Calculated properties

HSE06 on r2SCAN geometries run on zinc-doped InAlP2 (P-4m2) containing 6.8×10²⁰ cm⁻³ of substitutional Zn_Al (6.25% of that sublattice), neutral dopants arranged periodically in an ordered alloy, fixed undoped r2SCAN cell, without spin-orbit interaction (remark: this method missed its lab check) finished: calculated doping-induced band gap change between the host-like band edges = -0.047 eV
ωB97M-V/SMD//B3LYP-D4 with no outer waters run on aqueous [Sr(C2H4NO2)(OH)(H2O)6], distorted dodecahedral, singlet, ligand bound by 1 carboxyl O; ligand, in any protonation state: glycinate finished: HOMO energy = -9.694 eV, LUMO energy (may be a diffuse state) = 0.464 eV, implicit-solvent free energy of solvation = -162.3 kJ mol⁻¹, dipole moment = 9.78 D
HSE06-D3//r2SCAN+rVV10 run on SiMe3(NHSiMe3) adsorbed on bare hexagonal La2O3(0001), not dissociated, surface concentration 0.83E14 cm-2 (remark: not checked against measurements) finished: binding energy to the surface (negative if bound) = -1.22 eV
r2SCAN ΔSCF run on monoclinic ZrO2, yttrium-on-zirconium substitution complexed with a fluorine interstitial (Y_Zr–F_i), charge -2, atom: O with 2 Zr at 2.01 to 2.11 Å, 1 Y at 2.27 Å, 1 F at 2.35 Å and 1 O at 2.44 Å, 2.3 Å from the defect (remark: such values missed their lab check) finished: O 1s core-level shift relative to the same site in the perfect crystal = -0.93 eV, ΔEB(O 1s) relative to the perfect-crystal O site average = -1.15 eV, initial-state component of the oxygen 1s XPS chemical shift, referenced to the same crystallographic site in the defect-free host = -0.93 eV, screening contribution to the O 1s binding-energy shift with respect to the corresponding site in the pristine crystal = 0.00 eV
HSE06 on r2SCAN geometries run on amorphous Ga-Zn-O with Ga:Zn = 1:1, O atom (bonded to 1 Ga and 2 Zn; to 1 Ga and 3 Zn without the defect; 2.84 Å from the defect) at an O vacancy holding two H (charge +2; as one H on metal and a hydroxyl; the missing O was bonded to 2 Ga and 1 Zn; nearest metals Ga at 1.8 Å, Zn at 2.2 Å, Ga at 2.9 Å, Zn at 3.1 Å and Ga at 3.2 Å) (remark: such values missed their lab check; a learned potential made the glass) finished: C_Q(¹⁷O) = 5.16 MHz
DD-r2SCAN run on monoclinic HfO2 [P21/c], In on Hf's site next to Lu on Hf's site, net spin 1 μB at charge -1 and 0 μB at charge -2, in a metastable form at charge -2 (remark: one charge is never the lowest (negative U); the pair isn't bound at some charges) finished: configuration coordinate displacement ΔQ for the -1/-2 transition = 3.41 amu^½ Å, max. atomic displacement, -1/-2 = 0.18 Å
HSE06 run on GaN, calcium-on-gallium substitution complexed with a calcium-on-gallium substitution (CaGa–CaGa), charge -1, spin 1/2, about Cs symmetry, nucleus: N with 4 Ga at 1.93 to 1.96 Å, 2.94 Å from the atom with the most spin, mean of 2 alike finished: atomic p spin population ρp (PAW sphere) = 0.029 electrons
r2SCAN with half a core hole run on amorphous In-Ga-O with In:Ga = 2:1, O atom (neighbours Ga at 1.87 Å (which has 4 O), Ga at 1.91 Å (4 O), In at 2.33 Å (6 O), In at 2.37 Å (7 O); 3.96 Å from the defect) at an O vacancy (charge 0; the missing O was bonded to 3 In and 1 Ga; nearest metals In at 2.0 Å, In at 2.1 Å, In at 2.1 Å, Ga at 2.3 Å and Ga at 4.0 Å) (remark: such values missed their lab check; a learned potential made the glass; it may ionize in a larger cell) finished: O K-edge absorption onset shift relative to the same atom without the defect = 0.53 eV, O K-edge XAS centroid shift vs. the same atom in the defect-free structure = 0.24 eV
HSE06 ΔSCF on r2SCAN+rVV10 geometries run on bare wurtzite ZnO(10-10) surface, C atom (in C4H13N2Si; bonded to 3 H and N; one of 4 alike) of the adsorbed product of the step SiH(NMe2)3 → SiH(NMe2)2* + NMe2*, at a coverage of 0.75/nm² (remark: its lab check passed, but had no case like this; the product may have lower forms) finished: binding energy Eb of the carbon 1s level with respect to the vacuum level of the surface without adsorbates (calibrated to one measured line) = 291.87 eV
optB86b-vdW on r2SCAN geometries run on TaN [P-6m2, No. 187], Pt solute, element-rich limits at μi = μi(pure element) or where a vacancy formation energy reaches zero, other compounds neglected (remark: not checked against measurements; this route is in doubt) finished: activation energy for interstitial diffusion at equilibrium under Ta-rich conditions, referenced to the most stable site = 10.01 eV, activation energy for interstitial diffusion at equilibrium under N-rich conditions, referenced to the most stable site = 12.67 eV
RPBE//rev-vdW-DF2 run on EtCpH adsorbed on Ni/Si-terminated NiSi(111) precovered with 1.9 (EtCp) per nm², 1.54 nm² cell, EtCpH: 1-ethylcyclopentadiene (remark: the same calculation in rev-vdW-DF2 missed its lab check on clean surfaces) finished: ΔE_ads (negative for stable adsorption) = 0.11 eV
harmonic transition-state theory on r2SCAN+rVV10//rev-vdW-DF2 run on dissociation of adsorbed MoF6 into adsorbed MoF5 and adsorbed F on the Si-terminated (110) surface of Mo3Si precovered with 14.8 F per nm², periodic surface cell of 1.35 square nanometres (remark: the same calculation in rev-vdW-DF2 missed its lab check on clean surfaces' barriers; the layer has a lower arrangement that the search missed; the saddle has no imaginary mode on a rigid slab; the surface itself rearranges; the layer rearranges into a higher form than its reference, and a lower one may exist; may include a further rebuilding of the surface; any barrier to entering the layer is left out) finished: log10 γ (reaction probability per gas-phase collision with the surface, no blocking by the layer, 300 °C) = 0.0
LAK on r2SCAN geometries run on amorphous Ga-Zn oxide (Ga:Zn = 2:1), H atom (neighbours Zn at 1.63 Å (which has 3 O), Ga at 1.87 Å (4 O); nearest O at 2.45 and 2.45 Å) at interstitial H (charge -1; as H on metal; nearest metals Zn at 1.6 Å, Ga at 1.9 Å, Ga at 2.9 Å, Ga at 2.9 Å and Ga at 3.0 Å) (remark: such values missed their lab check, which had only other elements; a learned potential made the glass; usually not the lowest form at this charge; the sign means little, as η is near 1) finished: electric quadrupole coupling constant C_Q of the ²H nucleus = 0.044 MHz, electric field gradient asymmetry parameter = 0.89
DLPNO-CCSD(T)/CBS//B3LYP-D4 plus ωB97M-V/SMD solvation run on aqueous hydrolysis of Si(OH)2F-OH at the Si–O linkage, in neat water with 3 additional explicit waters, associative route (remark: this method missed its lab check) finished: free energy of the pre-reaction complex with respect to the isolated reactants at 25 °C = 5.5 kJ mol⁻¹, G(TS1) − G(separated reactants) for Si–O formation at 25 °C = 38.4 kJ mol⁻¹, ΔG(INT1, adduct) at 25 °C relative to separated reactants = 38.1 kJ mol⁻¹, G_rel of the 2nd TS (2 H transfers, T = 25 °C, zero at isolated reactants) = 70.7 kJ mol⁻¹, Gibbs free energy of the second intermediate (adduct) relative to the separated reactants at 25 °C = 56.2 kJ mol⁻¹, Int3 adduct free energy vs. free reactants (25 °C) = 35.1 kJ mol⁻¹
RPBE//r2SCAN+rVV10 run on MgCl2(10-14) slab, ligand transfer Cl* + Hacnac → acnac* + HCl (acnac = 4-iminopent-2-en-2-olate), which hands acnac to a top Mg atom (originally bonded to 5 Cl), in-plane supercell area: 1.56 nm2 (remark: not checked against measurements; the product has a lower form) finished: reaction energy from the separated reactants to the separated products = 1.07 eV, desorption energy (E_des) of the gas-phase product = -0.16 eV
HSE06 ΔSCF on HSE06+D3(BJ) geometries run on a-HfO2 on monolayer WSe2, W atom (bonded to 1 F at 2.22 Å and 5 Se at 2.49 to 2.53 Å; bonded to the added F; 3.1 Å into the monolayer WSe2 from the other interface) at a Se vacancy with added 2 F (charge 0; 1.3 Å into the monolayer WSe2 from the interface) in a stack (remark: atoms' shifts narrowly missed their lab check; one small model of the interface) finished: W 4f core-level binding-energy shift relative to the mean line inside the defect-free monolayer WSe2 = 0.60 eV
ωB97X-D3(BJ) run on gaseous Sc(SiH3)CpCl finished: dipole moment = 3.96 D
r2SCAN+rVV10 run on antipolar Pbca-HfO2 with 6.25% of the host cations replaced by lutetium and 1.56% of the oxygen sites left vacant to compensate, in-plane lattice fixed to the polar phase's (111) plane at 0% biaxial strain, most stable orientation of this phase, one Hf30Lu2O63 special quasirandom structure finished: average AIM (Bader) charge of Lu = 2.20 e, average AIM (Bader) charge of Hf = 2.73 e, average AIM (Bader) charge of O = -1.37 e
transition-state theory on RPBE with r2SCAN+rVV10's prefactor run on isolated Ti adatom at the A step of stepped Cu(111) (square microfacet) (remark: the same calculation in r2SCAN+rVV10 missed its lab check on barriers; the adatom is metastable, as it's lower once it enters or rearranges the surface) finished: per-path rate constant for interlayer hopping down the step at 25 °C = 0.027 s⁻¹, per-path rate constant for interlayer hopping down the step at 100 °C = 16 s⁻¹, per-path rate constant for interlayer hopping down the step at 250 °C = 23000 s⁻¹, per-path rate constant for interlayer hopping down the step at 400 °C = 1.3e+06 s⁻¹
LAK on r2SCAN geometries run on amorphous mixed oxide of indium, gallium and zinc in the atomic proportions 10:1:1, In atom (bonded to 4 O; to 5 O without the defect; 2.24 Å from the defect) at an O vacancy (charge 0; the missing O was bonded to 4 In; nearest metals In at 1.4 Å, In at 2.1 Å, In at 2.2 Å, In at 2.5 Å and In at 3.8 Å) (remark: such values missed their lab check, which had only other elements; a learned potential made the glass; it may ionize in a larger cell) finished: ¹¹⁵In nuclear quadrupole coupling constant (C_Q) = -99 MHz
r2SCAN+rVV10 run on amorphous SiO2 with 4.1 OH per nm², band of the rock of CH3 bonded to Si (mixed with the motion of the slab's own bonds; the 3rd highest in wavenumber of 3 such; one mode per cell) at the reacting site after the step O-H* + SiMe3Cl → O-SiMe3* + HCl, 1.5 nm² cell (remark: one small patch, and a learned potential made the glass; the product may have lower forms; less sure, as it couples to atoms that were held) finished: weight of the assigned motion in the band = 64 %
optB88-vdW//rev-vdW-DF2 run on MoI4 adsorbed on O-precovered Mo(110) with 10.7 O atoms per nm², periodic surface cell of 1.12 square nanometres (remark: the same calculation in rev-vdW-DF2 missed its lab check on clean surfaces; the layer rearranges into a higher form than its reference, and a lower one may exist; it may split as it lands; the layer has a lower arrangement that the search missed) finished: ΔE_ads (negative for stable adsorption) = -3.28 eV
r²SCAN run on Al7BN8 [Cm, No. 8], chromium-on-boron substitution (CrB), atomically ordered alloy finished: r_min(Cr–N), charge state q = +3 = 1.75 Å, Cr dopant offset from the lattice site at q = +3 = 0.08 Å, r_min(Cr–N), charge state q = 0 = 1.98 Å, Cr dopant offset from the lattice site at q = 0 = 0.18 Å, r_min(Cr–N), charge state q = -1 = 2.04 Å, Cr dopant offset from the lattice site at q = -1 = 0.17 Å
r2SCAN+rVV10 run on Be/Sn co-substituted AlN in the layered hexagonal phase, kept flat, with cation-site fractions of 16.7% and 16.7%, respectively, zero stress, one Al32Be8Sn8N48 special quasirandom structure (SQS) (remark: not checked against measurements) finished: lattice parameter a = 3.272 Å, cell parameter c = 4.433 Å
PBE0-D3(BJ)/SMD//B3LYP-D4 run on the aqueous reaction HF + SnF3(OSi(OH)3) → Si(OH)4 + SnF4, undissociated molecules at 1 mol/L in pure water, no explicit solvent (remark: checked against only a few measurements; the continuum hydrates HF too weakly) finished: ΔG at 25 °C = -12.0 kJ mol⁻¹
rev-vdW-DF2 run on Al(CH3)2Cl adsorbed on F-precovered (15.1 nm⁻²) Al-terminated Al3Ta(110), periodic surface cell of 1.4 square nanometres (remark: the surface itself rearranges; the layer rearranges into a lower form than its reference; the layer has a lower arrangement that the search missed; the search may have missed a lower arrangement of the layer; may include a further rebuilding of the surface) finished: smallest bond length between Cl of the adsorbate and Al of the surface = 2.21 Å, d(Al–C) in the adsorbate = 1.94 Å, d(Al–Cl) in the adsorbate = 2.44 Å
r2SCAN-D4/SMD//B3LYP-D4 run on the aqueous cleavage of the W-O bond of WO2(OH)-OWO2OH (a cluster model of WO3) by HF, 4 further explicit waters, etchant at 1 mol/L, a path on which the metal first binds the new group (remark: this method missed its lab check; includes the metal's uptake of water; the metal may hold too few waters; forms with a further bridge, which can be much lower, were left out) finished: free energy of the pre-reaction complex with respect to the isolated reactants at 25 °C = -44.2 kJ mol⁻¹, relative Gibbs free energy of TS1 (W-F bond forming and 2 H transfers, 25 °C, separated reactants set to zero) = -30.6 kJ mol⁻¹, ΔG of the intermediate vs. separated reactants (bond intact, new ligand other than H2O on the metal, 25 °C) = -73.6 kJ mol⁻¹, ΔG of TS2 vs. separated reactants (W–O cleavage, 25 °C) = -20.3 kJ mol⁻¹, ΔG(separated reactants → product complex) at 25 °C = -47.4 kJ mol⁻¹
HSE06 run on wurtzite GaN alloyed with Cr at 25% of the cation sites, zero stress, one Ga36Cr12N48 special quasirandom structure (SQS) (remark: the same calculation in r2SCAN+rVV10 missed its lab check; an electronic state is unsure) finished: εxx^∞ (x ⊥ c) = 7.59, high-frequency relative permittivity ε∞ along c = 6.51
HSE06-D3(BJ)//r2SCAN+rVV10 run on BaF2(111), ligand transfer F* + BCl3 → Cl* + BFCl2, which hands Cl to a top Ba atom (originally bonded to 7 F), 1.48 nm² cell (remark: r2SCAN+rVV10 missed its lab check on barriers; a lower path may exist; a more strongly bound state lies off this path; the saddle may be that of another motion) finished: max_(i<j) (Ej − Ei) along the reaction path, including desorption = 0.79 eV
HSE06 run on chlorine substituting for oxygen in amorphous indium gallium zinc oxide (In:Ga:Zn = 2:1:2), O site coordinated by one Zn (1.88 Å), one Ga (2.07 Å) and two In (2.16, 2.34 Å) in the pristine host, Fermi level at CBM, relative to ½Cl2 and ½O2 (remark: a learned potential made the glass; not checked against measurements; one site in one model; includes a lasting rearrangement of the glass) finished: E_f (q = +1) = 1.86 eV
ωB97M-V//r2SCAN+rVV10 run on Si(100)-(2×1), with one F on each dimer atom, etch step (*Si)2(*SiF)GeF + HF(g) → (*Si)2GeF2 + *SiHF (HF breaking the Ge-Si dimer bond; Ge in place of the reacting Si atom), 1.18 nm² cell (remark: r2SCAN+rVV10 missed its lab check on barriers) finished: Ea from the adsorbed state = 1.90 eV
r²SCAN run on GaAs, beryllium-on-gallium substitution complexed with a selenium-on-arsenic substitution (BeGa–SeAs), charge 0, C3v symmetry, local vibrational mode: the highest of 2, 2-fold degenerate finished: mode kinetic energy fraction on the defect Be = 0.93, fractional contribution to the mode's kinetic energy from the largest contributor of 3 arsenic atoms 2.28 Å from the defect's beryllium = 0.02, mode kinetic energy fraction on As at 2.28 Å from the defect Be atom (2nd highest value among 3 such neighbors) = 0.02, KE(As)/KE(mode) for As at 2.28 Å from defect Be (3rd highest ratio of 3 such atoms) = 0.02